DFT results

Calculations on a Mg atom (in C5H5Mg; bonded to 5 C, and to 3 Rh of the surface) of reacted MgCp2 (split into C5H5Mg (on Rh) and C5H5 (on Rh)) on adsorbate-free Rh (111) facet (surface coverage 1.01 nm⁻²) with RPBE ΔSCF on r2SCAN+rVV10 geometries (remark: not checked against measurements; other products may be lower) yield a core-level Mg 2p3/2 binding-energy shift (relative to Mg bonded to 10 C in gaseous MgCp2, after adding the adsorbate-free surface's work function) of -2.05 eV.

Calculations on the reaction Hf(NMe2)4 → Hf(NMe2)3* + NMe2* (Hf(NMe2)4 = tetrakis(dimethylamido)hafnium) at a full inhibitor layer of trichloro(propyl)silane (bound by Si(nPr)Cl3 → SiC3H7* + 3 Cl*; 1.3 per nm²) on bare (110) face of tungsten (lateral cell area 1.48 nm², under 10 Pa of gas) with transition-state theory on rev-vdW-DF2//r2SCAN+rVV10 (remark: not checked against measurements; from a constrained structure, not a true saddle; the inhibitors move aside, over an unknown barrier; the product can fall back, so it assumes a further step that takes 1 s; with estimated vibrations) yield a log10 of the net turnover frequency in s⁻¹ at 150 °C, neglecting competing reactions of 1.6, a log10 of the net turnover frequency in s⁻¹ at 250 °C, neglecting competing reactions of -2.5 and a log10 of the net turnover frequency in s⁻¹ at 350 °C, neglecting competing reactions of -5.2.

With r2SCAN+rVV10, we obtain for the reaction OctSH → C8H17S* + H* (by S-H scission, with the H going to the surface's N; OctSH = 1-octanethiol) on clean (100)-oriented TiN surface (surface cell area 1.78 nm²) a r(H–N) for the bond formed, product structure of 1.05 Å.

Calculations on the bond scission of adsorbed CH3CNCH that gives CH2CNCH* and H* on iridium (111) with harmonic transition-state theory on RPBE//rev-vdW-DF2 yield a decadic logarithm of the forward rate coefficient in s⁻¹ at 200 °C of 6.0, a decadic logarithm of the forward rate coefficient in s⁻¹ at 300 °C of 7.2, a decadic logarithm of the forward rate coefficient in s⁻¹ at 400 °C of 8.0 and a log10 of the reverse rate coefficient in s⁻¹ per surface site at 300 °C, for unit coverages of the reacting species of 7.5.

With ωB97M-V//ωB97X-D3(BJ), we obtain for gaseous InCl2I (name: dichloroiodoindium) an In 5s character of the added electron's orbital in the geometry-optimised anion of 37 %, an In 5p character of the added electron's orbital in the geometry-optimised anion of 20 %, a Cl 3p character of the added electron's orbital in the geometry-optimised anion of 19 %, an I 5p character of the added electron's orbital in the geometry-optimised anion of 17 %, an excess-electron orbital weight outside the occupied free-atom shells (relaxed anion) of 7 % and a root-mean-square radius of the excess electron's orbital at the optimized anion geometry of 2.3 Å.

With HISS, we obtain for interstitial O in amorphous InGaZnO4 (cooling rate of 270 × 10¹² K/s) (at a site where it rests at charge 0 as a peroxide ion, with O bonded to Zn at 2.00 Å, In at 2.07 Å, Ga at 2.30 Å, and O bonded to Ga at 1.95 Å, In at 2.31 Å, In at 2.56 Å) (remark: a learned potential made the glass; not checked against measurements, and a related check on crystals missed; one site in one model; includes a lasting rearrangement of the glass) a (0/2-) defect level below the bottom of the conduction band of 1.30 eV and a (0/2-) defect level above the top of the valence band of 2.21 eV.

With LAK + Boltzmann transport with a constant mean free path, we obtain for tetragonal Lu2CoGa8 in P4/mmm (after r2SCAN structural relaxation) (remark: the same calculation in r2SCAN missed its lab check; so anisotropic that a polycrystal's value can lie far from the mean) a Hall carrier concentration nH at 295 K (from the magnitude of the mean RH) of 2.40 ×10²² cm⁻³ and a 295 K Hall mobility per nm of MFP of 1.77 cm2/V·s.

Calculations on cubic Cu in Fm-3m with PBEsol on rescaled r2SCAN geometries (remark: not checked against measurements) yield a bulk Sharvin conductance per unit area in the [111] direction at 300 K of 1.12 ×10¹⁵ S/m².

With RPBE//rev-vdW-DF2, we obtain for the reaction CH* → C* + H* on Co/Si-terminated CoSi(100) (remark: not checked against measurements; the surface itself rearranges) an energy change of the surface reaction, each species adsorbed on its own of 1.26 eV.

Calculations on the etch step (*O)2SiCl2 + HF(g) → (*O)SiCl2F + *OH (HF breaking the Si-O back bond; once the site has reacted with 1 HCl) on (101)-oriented α-cristobalite SiO2 with 4.9 single surface silanol groups per square nanometer (cell area 1.63 nm²) with transition-state theory on r2SCAN+rVV10 (remark: this method missed its lab check on barriers) yield a base-10 logarithm of the reaction rate in s⁻¹ per unoccupied site, starting from the gaseous reactant at 1 Torr and 250 °C of -7.3, a base-10 logarithm of the reaction rate in s⁻¹ per unoccupied site, starting from the gaseous reactant at 1 Torr and 600 °C of -3.4, a log₁₀ of the surface reaction rate constant k (s⁻¹) from the adsorbed state at 25 °C of -14.6, a log₁₀ of the surface reaction rate constant k (s⁻¹) from the adsorbed state at 250 °C of -3.2 and a log₁₀ of the surface reaction rate constant k (s⁻¹) from the adsorbed state at 600 °C of 2.9.

Calculations on the reaction HF(g) → HF(surface, split or whole) on initially uncovered monoclinic-phase ZrO2 (-111) facet following adsorption of 1.5 HF per square nanometre (1.33 nm² supercell) with rev-vdW-DF2//r2SCAN+rVV10 (remark: not checked against measurements) yield an integral reaction energy at this coverage, averaged from zero coverage of -1.87 eV and a coverage-averaged reaction energy, 0.8 nm⁻² → this coverage of -1.84 eV.

With ωB97X-D3(BJ), we obtain for gaseous CF3CH2OH (name: 2,2,2-trifluoroethanol) an OH group charge (Hirshfeld) of -0.04 e, a CH2 group charge (Hirshfeld) of 0.10 e, a Hirshfeld charge on the C atom not bonded to H of 0.20 e and a Hirshfeld atomic charge of each F of -0.08 e.

Calculations on cubic CoSi2(110) surface in Fm-3m (fluorite, relaxed 1×1 slab, thickness 16.9 Å, interlayer spacing at the cut 1.88 Å, mixed Co–Si termination on both faces, Si at a depth of 1.88 Å from the outermost atom) with r²SCAN yield an atomic displacement along the outward surface normal from the bulk-truncated position of 0.01 Å, a magnitude of the lateral shift from the unrelaxed bulk position of 0.01 Å, a q_Bader of 0.67 e and a minimum Si-Co distance of 2.298 Å.

Calculations on atomic N adsorbate on the Al3Ti(110) surface with Al termination with rev-vdW-DF2 (remark: this method missed its lab check) yield a ΔE_form (ref. NH3(g) and H2(g)) of -0.51 eV.

With rev-vdW-DF2, we obtain for the reaction MoO(NH3)Cl4* → MoO(HCl)(NH2)Cl3* on Mo/N-terminated β-Mo2N(001) a TS N···H distance (bond cleavage) of 1.63 Å, a Cl-H bond length in the transition state (forming bond) of 1.40 Å, a TS imaginary mode frequency with a frozen slab (absolute value) of 142 cm-1, a q_ads(TS), net Bader charge of -2.01 e and a ZPE correction to the forward barrier of -0.16 eV.

Calculations on an isolated pair of neutral Li and S atoms (lowest electronic state found, spin-unrestricted) with scalar-relativistic r2SCAN yield a N↑ − N↓ at 0.05 Å separation of 1, a N↑ − N↓ at 0.07 Å separation of 1, a N↑ − N↓ at 0.1 Å separation of 1, a N↑ − N↓ at 0.125 Å separation of 1, a N↑ − N↓ at 0.15 Å separation of 1 and a N↑ − N↓ at 0.2 Å separation of 1.

Calculations on a metal with a share of the trapped electrons at interstitial H (charge -1; with two electrons trapped on metals) in amorphous oxide with a metal composition of In:Ga:Zn = 5:1:3 with HSE06 ΔSCF on r2SCAN geometries (remark: not checked against measurements; a learned potential made the glass; most sites may ionize in a larger cell; some sites aren't minima in HSE06; most sites include a lasting rearrangement of the glass; most sites are probably less stable than at charge +1) yield a site-to-site variation (1σ) in the In 3d core-level shift across the 21 sites where the atom in question is In of 0.26 eV.

With r2SCAN+rVV10 with HSE06 band edges, we obtain for a Nb-on-B substitution (Nb_B) in h-BN in P63/mmc (remark: less sure for a partly filled d or f shell; the host's gap may be too narrow) a (+/0) defect level above the top of the valence band of 2.80 eV, a (+/0) defect level below the bottom of the conduction band of 2.71 eV, a (0/-) defect level above the top of the valence band of 4.48 eV, a (0/-) defect level below the bottom of the conduction band of 1.03 eV, a (-/2-) defect level above the top of the valence band of 5.18 eV and a (-/2-) defect level below the bottom of the conduction band of 0.33 eV.

Calculations on the formation of [Co(H2PO4)(H2O)5]²⁺ from [Co(H2O)6]³⁺ and H2PO4⁻ in aqueous solution with release of H2O (ligand, in any protonation state: phosphate) with r2SCAN-D4/SMD//B3LYP-D4 with 12 explicit outer waters (remark: the same calculation in ωB97M-V/SMD missed its lab check; the method's mean absolute error on like measurements is 1.9 log units; a structure keeps a stray imaginary mode) yield a common logarithm of the equilibrium binding constant at 25 °C of 2.7.

With r²SCAN, we obtain for La on Hf's site next to interstitial H in monoclinic HfO2 in P21/c (net spin 1 μB at charge -1 and 0 μB at charge -2, in a metastable form at charge -1) (remark: one charge is never the lowest (negative U); such values missed their lab check) a relaxation energy in charge state -1, from the equilibrium geometry of charge state -2 of 1.35 eV, a SHR in charge state -1, from the geometry of charge state -2 of 53, an effective phonon energy ħΩ in charge state -1, along the -1/-2 configuration coordinate of 22 meV, a relaxation energy in charge state -2, from the equilibrium geometry of charge state -1 of 1.98 eV, a SHR in charge state -2, from the geometry of charge state -1 of 63 and an effective phonon energy ħΩ in charge state -2, along the -1/-2 configuration coordinate of 28 meV.

With PW6B95-D3(BJ)//ωB97X-D3(BJ), we obtain for the gas-phase oxidative addition Ru(C2H5)Cp(CO) + H2O → RuH(C2H5)Cp(OH)(CO) (remark: the same calculation in ωB97M-V missed its lab check on transition metals' reaction enthalpies; a species has a lower, rearranged form) a molar reaction enthalpy ΔrH at T = 298 K of 76.4 kJ/mol.

With HSE, we obtain for the V_O+H complex in a-GaZnO with Ga:Zn = 1:1 (mean over 7 sites with 2 Ga and 1 Zn nearby) (remark: a learned potential made the glass; not checked against measurements) a ΔE‡ of the lowest-barrier H hop among metals, defect charge +1 of 2.50 eV.

Calculations on As in place of one Si atom in the top plane of the Si-terminated hexagonal MoSi2(10-11) surface with RPBE on rescaled rev-vdW-DF2 geometries (remark: the same calculation in rev-vdW-DF2 missed its lab check on pure metals) yield a formation energy of substitutional As at the Si site relative to AsH3(g) − 3/2 H2(g) and Si(s) of -1.07 eV and an E_seg (vs. equivalent site 4.5 Å deep, negative when this site is preferred) of -1.67 eV.

Calculations on gaseous SiMe2Et (name: ethyldimethylsilicon) with CCSD(T)//ωB97X-D3(BJ) yield an AEA of 0.97 eV.